Computed values

r2SCAN meta-GGA predicts that Cs2SF4Cl2 in I4/m, tetragonal (remark: doubtful) has an electron band mass of 2.21 m₀.
r2SCAN meta-GGA predicts that Ba4TeSe3 in R-3m, rhombohedral has an electron band mass of 0.41 m₀.
HSE06 hybrid DFT gives CsBiSTe in R3m, rhombohedral an electron band mass of 0.19 m₀.
TASK predicts that Hg2ZnSeTe2 in I-4m2, tetragonal has an electron band mass of 0.04 m₀.
GGA-PBEsol predicts that the magnesium cadmium zinc sulfide MgCdZn2S4 in P-42m, tetragonal has an electron band mass of 0.18 m₀.
GGA-PBEsol gives BiSbO4 in I4_1/a, tetragonal an electron band mass of 0.74 m₀.
BEEF-vdW gives the cesium potassium palladium chloride CsKPdCl4 in Pmmm, orthorhombic an electron band mass of 1.25 m₀.
PBEsol+D3 gives Mg2SiSe4 in I-42m, tetragonal (remark: doubtful: it relaxed to a cell whose proportions differ from the given one's by over 8%) an electron band mass of 0.24 m₀.
MGGAC predicts that Rb2InSbTe4 in P2/m, monoclinic has an electron band mass of 0.37 m₀.
MGGAC gives the magnesium cadmium zinc sulfide Mg2CdZnS4 in R3m, rhombohedral an electron band mass of 0.33 m₀.
r2SCAN+rVV10+SOC gives Rb2ZrClI5 in I4mm, tetragonal (remark: doubtful) an electron band mass of 1.10 m₀.
AM05 predicts that the gallium scandium nitride GaSc4N5 in Imm2, orthorhombic (remark: doubtful) has an electron band mass of 0.93 m₀.
revTPSS predicts that Li3PTe4 in P-43m, cubic has an electron band mass of 0.73 m₀.
r2SCAN meta-GGA gives Zr2SSe3 in P-3m1 an electron band mass of 0.50 m₀.
MS-B86bl gives Sr3AsClBr2 in P4/mmm, tetragonal an electron band mass of 0.44 m₀.
HISS gives GeSi9 in R3m an electron band mass of 0.25 m₀.
LAK gives the hafnium zirconium rhodium arsenide HfZrRh2As2 in R3m, rhombohedral an electron band mass of 0.37 m₀.
r2SCAN meta-GGA gives Mg2Cd2HgTe5 in R3m an electron band mass of 0.10 m₀.
BEEF-vdW predicts that the lutetium niobium oxide LuNbO4 in F-43m, cubic has an electron band mass of 0.76 m₀.
r2SCAN+SOC predicts that KTlI2 in R3m has an electron band mass of 0.43 m₀.
TASK predicts that Ba2PI in P-3m1, trigonal has an electron band mass of 0.60 m₀.
r2SCAN meta-GGA predicts that the indium gallium aluminum nitride In4GaAlN6 in P3m1, trigonal has an electron band mass of 0.08 m₀.
r2SCAN+D3(BJ) predicts that KPtO6I in P312, trigonal (remark: doubtful) has an electron band mass of 2.61 m₀.
OFR2 gives the strontium zinc platinum oxide SrZnPtO4 in P2/m, monoclinic an electron band mass of 1.18 m₀.